With scalar-relativistic r2SCAN, we obtain for an isolated neutral Al–Te atom pair (b = 0 trajectory on the lowest electronic state found, as a function of relative translational energy) (remark: not checked against measurements) a distance of closest approach (at 1000 eV) of 0.545 Å and a distance of closest approach (at 3000 eV) of 0.3666 Å.
With scalar-relativistic LDA, we obtain for an isolated neutral B–F atom pair (b = 0 trajectory on the lowest electronic state found, as a function of relative translational energy) (remark: not checked against measurements) a distance of closest approach (at 1 eV) of 0.877 Å, a distance of closest approach (at 3 eV) of 0.855 Å, a distance of closest approach (at 10 eV) of 0.797 Å, a distance of closest approach (at 30 eV) of 0.698 Å, a distance of closest approach (at 100 eV) of 0.545 Å and a distance of closest approach (at 300 eV) of 0.3738 Å.
With scalar-relativistic PBE0, we obtain for an isolated pair of neutral S and Rh atoms (lowest electronic state found, head-on collision, by centre-of-mass energy) (remark: not checked against measurements) a distance of closest approach (at 1000 eV) of 0.547 Å and a distance of closest approach (at 3000 eV) of 0.3745 Å.
With scalar-relativistic ωB97M-V, we obtain for an isolated neutral Al–Rb atom pair (b = 0 trajectory on the lowest electronic state found, as a function of relative translational energy) (remark: not checked against measurements) a distance of closest approach (at 1 eV) of 2.378 Å, a distance of closest approach (at 3 eV) of 2.068 Å, a distance of closest approach (at 10 eV) of 1.677 Å, a distance of closest approach (at 30 eV) of 1.353 Å, a distance of closest approach (at 100 eV) of 1.014 Å and a distance of closest approach (at 300 eV) of 0.729 Å.
Calculations on the isolated neutral Sc–Sc diatomic system (b = 0 trajectory on the lowest electronic state found, as a function of relative translational energy) with scalar-relativistic PBE0 (remark: not checked against measurements) yield a distance of closest approach (at 1 eV) of 1.841 Å, a distance of closest approach (at 3 eV) of 1.686 Å, a distance of closest approach (at 10 eV) of 1.471 Å, a distance of closest approach (at 30 eV) of 1.227 Å, a distance of closest approach (at 100 eV) of 0.940 Å and a distance of closest approach (at 300 eV) of 0.711 Å.
With scalar-relativistic PBE0, we obtain for an isolated neutral O–V atom pair (b = 0 trajectory on the lowest electronic state found, as a function of relative translational energy) (remark: not checked against measurements) a distance of closest approach (at 1 eV) of 1.188 Å, a distance of closest approach (at 3 eV) of 1.153 Å, a distance of closest approach (at 10 eV) of 1.062 Å, a distance of closest approach (at 30 eV) of 0.917 Å, a distance of closest approach (at 100 eV) of 0.725 Å and a distance of closest approach (at 300 eV) of 0.554 Å.
With scalar-relativistic Hartree-Fock, we obtain for an isolated neutral Sb–Pb atom pair (b = 0 trajectory on the lowest electronic state found, as a function of relative translational energy) (remark: not checked against measurements) a distance of closest approach (at 300 eV) of 1.050 Å, a distance of closest approach (at 1000 eV) of 0.784 Å and a distance of closest approach (at 3000 eV) of 0.575 Å.
With scalar-relativistic PBE0, we obtain for an isolated neutral Br–Nb atom pair (b = 0 trajectory on the lowest electronic state found, as a function of relative translational energy) (remark: not checked against measurements) a distance of closest approach (at 1 eV) of 1.857 Å, a distance of closest approach (at 3 eV) of 1.788 Å, a distance of closest approach (at 10 eV) of 1.631 Å, a distance of closest approach (at 30 eV) of 1.418 Å, a distance of closest approach (at 100 eV) of 1.142 Å and a distance of closest approach (at 300 eV) of 0.881 Å.